Computed values

Compound	Symmetry	Case	Method	Remark	Equilibrium activation energy of diffusion by Os vacancies, from its most stable site (Os-rich) [eV]	Equilibrium activation energy of diffusion by Al vacancies, from its most stable site (Os-rich) [eV]	Equilibrium activation energy of diffusion by Os vacancies, from its most stable site (Al-rich) [eV]	Equilibrium activation energy of diffusion by Al vacancies, from its most stable site (Al-rich) [eV]
OsAl	Pm-3m	Li dissolved, chemical-potential range limited by precipitation of the pure elements or by vacancies forming spontaneously, without other compounds as competing phases	PBEsol on r2SCAN geometries	the same calculation in r2SCAN missed its lab check; this route is in doubt	4.14	6.52	3.43	8.64